Calculated properties

Sr2Au4Al3Ge (P-4m2), Si substituting for Ge, 1 in 4 | r2SCAN meta-GGA | N(E) within ~0.4 eV of EF: 0.387 states/eV per atom
Hf2PtAu, (001) film, roughly 13 angstroms thick, using the ordered phase's crystallographic axes, outermost hafnium atoms replaced by scandium | DFT (PBEsol) | mean nearest-neighbour (NN) spacing: 2.724 Å | thickness excluding van der Waals radii: 11.33 Å | nearest-neighbour distance from a substitution site to the rest of the slab: 2.683 Å
orthorhombic Fe2CoPt3 (Cmmm) | EAM (force field) | volume: 13 Å³/atom
(001)-oriented tetragonal TiW2 surface (I4/mmm), 19.0 Å thin film | r2SCAN meta-GGA | N(E) within ~0.2 eV of EF: 1.057 states/eV per atom
(100)-oriented tetragonal TaB2 surface (I41/amd), 4.8 Å thin film | HSE06 hybrid DFT | electron work function: 5.3 eV [measured: TaB2 (P6/mmm): work function 4.06 eV (extrapolated to 0 K from linear high-temperature dependence)]
Ru2AgCu3 (Amm2) | r²SCAN+SOC | formation energy per atom: 0.5 eV per atom
Cd7SnS2Se6 (P1) | DFT (PBEsol) | N(E) within ~0.4 eV of EF: 0.133 states/eV per atom
rhombohedral In2Al2BAs5 (R3m), Hf(In) defect (site 2 of 2), 1 of 8 replaced | HSE06 hybrid DFT | calculated largest eigenvalue gap in the neighborhood of the Fermi level: 0.458 eV | calculated energy separation between the highest filled and lowest empty states: 0.000 eV
orthorhombic NbMoPt4 (Pmmm) | PET-OMat-S (machine-learned potential) | Hill-averaged shear modulus GH: 114.3 GPa | polycrystalline Young's modulus (Hill): 296.5 GPa | VRH Poisson's ratio: 0.297 | polycrystalline longitudinal elastic wave velocity vl: 4.819 km/s | shear sound speed (polycrystalline): 2.591 km/s | Debye temperature (elastic): 343.6 K
tetragonal Ti2CuPtAl4 (P4/mmm) | MACE-MPA-0 (machine-learned potential) | volume: 15 Å³/atom
tetragonal Ta3Mo5 (I4mm) | DFT (PBEsol) | formation energy per atom: -0.1 eV per atom
(010)-oriented monoclinic LaMoO4 surface (C2/c), 17.2 Å thin film | HSE06 hybrid DFT | calculated energy gap: 1.2 eV
(110)-oriented inverse Heusler Fe2NiGa surface, 6.0 Å thin film | HSE06 hybrid DFT (remark: doubtful: it includes the strain energy of another functional's geometry) | specific surface energy: 1.5 J/m^2
Mg4Bi2N (I4/mmm), (100) surface, 10.9 Å film | r2SCAN meta-GGA | N(E) within ~0.2 eV of EF: 0.360 states/eV per atom
W3MoSi8 (Cmmm), Ge substituting for Si (next to 1 Mo, 5 Si and 4 W), 6.25% Ge | DFT (PBEsol) | N(E) within ~0.4 eV of EF: 0.138 states/eV per atom
Ba2Y2Ge2O (I4/mmm), S substituting for O, 1 in 5 | SevenNet-l3i5+D3(BJ) (machine-learned potential) | energy of substitution: 2.2 eV
hexagonal Y5Ge3 (P63/mcm), neutral Y(i) defect, 32-site supercell | DFT (PBEsol) | N(E) within ~0.4 eV of EF: 0.776 states/eV per atom
(100)-oriented tetragonal SrMgAu5 surface (I-4m2), 14.3 Å thin film | rev-vdW-DF2 (remark: doubtful: it includes the strain energy of another functional's geometry) | specific surface energy: 1.1 J/m^2
AgBiW2O8 (C2/m), neutral H interstitial, 24-atom cell | DD-r²SCANH | calculated energy separation between the highest filled and lowest empty states: 2.345 eV | total spin moment per cell: 1 Bohr magnetons | maximum local spin moment: 0.773 Bohr magnetons
A15 V3Au (Pm-3n), Zn substituting for Au, 1 in 8 | r²SCAN+D3(BJ) | N(E) within ~0.4 eV of EF: 1.241 states/eV per atom
MgFe2P2O8 (P1), neutral Mg interstitial, 26-atom cell, from the pure elements | r2SCAN meta-GGA (remark: doubtful: it includes the strain energy of another functional's geometry) | E_f: -1.0 eV
tetragonal LaNb2Al4 (I4/mmm), Nb-site vanadium, 1 of 8 replaced | r2SCAN meta-GGA | lattice parameter a: 7.029 Å | lattice constant c: 5.438 Å | average distance from the dopant site to its 10 nearest neighbors: 2.813 Å | ΔV/V (per-atom volumes): -1.074 %
MgScZrIr (F-43m) | r²SCAN+SOC | calculated energy separation between the highest filled and lowest empty states: 0.000 eV
MgCd3Hg2Te6 (C2) | HSE06 hybrid DFT | calculated largest eigenvalue gap in the neighborhood of the Fermi level: 1.265 eV | calculated energy separation between the highest filled and lowest empty states: 1.265 eV
(110)-oriented L21 TiCu2Al surface, 6.3 Å thin film | r2SCAN meta-GGA | N(E) within ~0.2 eV of EF: 0.794 states/eV per atom
monoclinic MgHg6Te7 (Cm), neutral Hg(i) defect, 42-atom supercell, referenced to the pure elements | r2SCAN meta-GGA | E_f: 1.3 eV
Cd3Sn3WO12 (R3), neutral Sn vacancy, 38-atom cell | r2SCAN meta-GGA | calculated largest eigenvalue gap in the neighborhood of the Fermi level: 1.160 eV | calculated energy separation between the highest filled and lowest empty states: 0.449 eV
LaMn2BSi2 (P4/mmm), Ga substituting for Si, 1 in 8 | DFT (PBEsol) | N(E) within ~0.4 eV of EF: 0.595 states/eV per atom | electron spin polarization in an energy window around EF: -17.74 % | total spin moment per cell: 4.464 Bohr magnetons | maximum local spin moment: 0.634 Bohr magnetons
hexagonal IrGa2 (P-62m), In(Ga) defect (12-fold site), 1 of 18 replaced | DFT (PBEsol) | energy of substitution: 1.0 eV
CsKZn2P2 (C2/m) | HSE06 hybrid DFT | calculated energy gap: 1.3 eV
Ti3Rh2Pd (P4/mmm), (110) surface, 6.1 Å film | HSE06 hybrid DFT | N(E) within ~0.2 eV of EF: 0.598 states/eV per atom
monoclinic Sr2Nb2O7 (C2/m) | HSE03 | calculated Eg (direct): 5.609 eV | directional harmonic mean hole mass ⟨1/mh*⟩⁻¹: 1.886 m_0 [measured: Sr2Nb2O7 (layered perovskite, Cmc21): band gap 3.9 eV]